DFT results

orthorhombic HfTaTi₂Si₄ (Pmmm, No. 47) / rev-vdW-DF2 / cell volume per atom: 15.6 Å³/atom
orthorhombic Li₂TiTeO₆ (Pmm2, No. 25) / GGA-PBE / cell volume per atom: 11.8 Å³/atom
orthorhombic NiSi (Pnma, No. 62) / GGA-PBE / average DOS within approximately ±0.2 eV of the Fermi level: 0.257 states/eV per atom
orthorhombic ordered Ta₀.₅Nb₀.₅WMo (Amm2, No. 38) / GGA-PBE / average DOS within approximately ±0.2 eV of the Fermi level: 0.477 states/eV per atom
tetragonal TiNbO₄ (I4̄m2, No. 119), (001) plane strained biaxially by +3.6% / CHGNet 0.3.0 (machine-learned potential) / cell volume per atom: 12.8 Å³/atom
Ba2TaSnO6 (P4/mmm), +2.4% biaxial strain in the (001) plane / SevenNet-l3i5 (machine-learned potential) / E_strain: 14.10 meV/atom / average in-plane normal stress (+ tensile, − compressive): 6.079 GPa
orthorhombic WSiC₂ (Pmn2₁, No. 31), (010) plane strained biaxially by +0.75% / GGA-PBEsol / average DOS within approximately ±0.2 eV of the Fermi level: 0.458 states/eV per atom / E_strain: 1.349 meV/atom / average in-plane normal stress (+ tensile, − compressive): 2.726 GPa
orthorhombic CrZn₃As₂Cl₂ (Cmm2, No. 35) / GGA-PBEsol / cell volume per atom: 19.6 Å³/atom
In2GaAs2Sb (P-3m1), -2.4% biaxial strain in the (0001) plane / GGA-PBE / ε_zz (z normal to the (0001) plane): 2.992 %
hexagonal Ba₂SrCo₃O₆ (P6₃22, No. 182) / r²SCAN / largest atomic spin magnetic moment: 2.440 Bohr magnetons
orthorhombic ordered BaZr₀.₅Ti₀.₅O₃ (Pmm2, No. 25), (010) biaxial strain, ε_∥ = +1%, ε_⊥ = 0 / GGA-PBE / average nearest-neighbor distance: 2.159 angstrom / shortest Ti nearest-neighbour distance: 1.809 angstrom / longest Ti bond length in the first coordination shell: 2.099 angstrom
trigonal TaSiC₂ (P3m1, No. 156) / PET-MAD-S 1.6 (machine-learned potential) / frequency of the lowest Γ-point optical mode (negative values denote imaginary frequencies): 86.87 cm⁻¹